Simulation summary

Task: estimate the r2SCAN+SOC result for hexagonal Pt2B (P63/mmc).
Answer: average volume per atom 12.8 Å³/atom

Task: estimate the PET-MAD-S 1.6 (machine-learned potential) result for cubic BaLa2Se4 (Fd-3m).
Answer: B_0 40 GPa

Q: What does DFT-PBEsol give for CuFe (Cmmm)?
A: The average volume per atom is 11.2 Å³/atom.

Q: What does DFT (r2SCAN) give for orthorhombic ordered Ba0.25Sr0.75S0.25Se0.75 (Pmmm) (remark: doubtful)?
A: The average electron effective mass is 0.41 m_e.

Q: What does PBEsol+SOC give for hexagonal Mn3Pb (P63/mmc)?
A: The mean density of states in a window of roughly ±0.2 eV centred on E_F is 1.042 states/eV per atom, the maximum local spin moment is 3.539 μ_B and the largest orbital moment magnitude on any atom is 0.020 μ_B.

Q: What does DFT-PBEsol give for BeZnTeSe (Cc)?
A: The calculated energy gap is 2.10 eV.

Task: estimate the DFT (r2SCAN) result for rhombohedral Ga7P5As2 (R3m) (remark: without LO-TO splitting).
Answer: highest Γ-point phonon frequency 387 cm^-1

Q: What does PET-MAD-S 1.6 (machine-learned potential) give for orthorhombic Ti2NbAl3 (Cmmm)?
A: The E_f is -0.42 eV per atom.

Task: estimate the hybrid DFT (HSE06) result for rhombohedral CaMnF6 (R-3) (under uniaxial strain of -1.5% in the [0001] direction).
Answer: maximum local spin moment 2.644 μ_B, strain energy E_s 0.318 meV/atom and uniaxial normal stress (compression negative) -0.433 GPa

Q: What does DFT-PBEsol give for CdBe2S2Se (Imm2) (-1.6% uniaxial strain along [100])?
A: The calculated energy gap is 1.46 eV.

Task: estimate the PET-OMat-S (machine-learned potential) result for tetragonal TaZr4Zn3 (P4/mmm).
Answer: average volume per atom 19.2 Å³/atom

Task: estimate the PET-MAD-S 1.6 (machine-learned potential) result for orthorhombic CaAuAgSi2 (F222).
Answer: ω_max(Γ) of the simulation cell 437.1 cm^-1